dissociative attachment process e + IrOCl3 → Cl⁻ + IrOCl2 in the gas phase
functional: CCSD(T)//ωB97X-D3(BJ)
remark: not checked against measurements; some of this molecule's thresholds have a large triples correction
thermochemical threshold at 0 K: -1.47 eV

clean Pt(111), one impact of a neutral 6.8 eV Xe atom, polar angle of incidence 30°, impact parameters of 1.38 Å and 1.12 Å with respect to two first-layer Pt atoms, surface temperature 0 K, depth counted downward from the top host atom
functional: r²SCAN molecular dynamics
remark: one trajectory, not a mean
kinetic energy of the substrate at t = 370.7 fs: 1.68 eV

AlBrCl2* → AlCl2* + Br* on the Al-terminated Al3Ta(110) surface
functional: RPBE//rev-vdW-DF2
activation barrier relative to the adsorbed reactant: 0.38 eV
TS energy vs. gas-phase reactant: -1.09 eV

HCN_ads → CH_ads + N_ads on silicon-terminated tetragonal MoSi2(112)
functional: r²SCAN+rVV10//rev-vdW-DF2
remark: the same calculation in rev-vdW-DF2 missed its lab check; the surface itself rearranges
activation barrier relative to the adsorbed reactant: 1.12 eV
TS energy vs. gas-phase reactant: -0.70 eV

DB_Si (Ge2Si back-bond configuration) near the Si0.75Ge0.25(001)/SiO2/HfO2 interface (Si0.75Ge0.25 at the in-plane lattice constant of Si), 0.6 Å into the Si0.75Ge0.25 from interface 4, the lower (001) face of Si0.75Ge0.25 against SiO2, total charge 0, reaction: Si• + H2 → Si-H + H
functional: HSE06
remark: one path at one site in one model; the released atom ends up bonded, not free; an end point may not be fully relaxed; more than one step, with one saddle converged; this method missed its lab check
E_TS relative to neutral DB + H2(g): 1.36 eV

gaseous IrOBr3⁺, doublet, cation of: tribromooxoiridium
functional: ωB97X-D3(BJ)
largest ∠Br–Ir–O: 119 degrees

amorphous SiO2 with 4.1 OH/nm², WCl5 adsorbed, at a gas pressure of 10 Pa, in a 1.45 nm² simulation cell
functional: transition-state theory on optB88-vdW//r²SCAN+rVV10
remark: not checked against measurements; one patch of a glass that a learned potential made; the slab has a lower form
common logarithm of the fraction of sites occupied by the intact molecule at equilibrium at 250 °C, disregarding reactions: -3.7

surface reaction MoO2I2(ads) + Al(ads) → MoO2I(ads) + AlI(ads) on Mo(321)
functional: rev-vdW-DF2
length of the breaking Mo-I bond in the transition state: 4.52 angstrom
d_TS(I-Al), forming bond: 3.42 angstrom
modulus of the imaginary harmonic frequency of the transition structure on a rigid slab: 25 cm⁻¹
Q_ads^TS (Bader, net): -1.75 e
ΔE_ZPE‡ for the forward reaction: 0.00 eV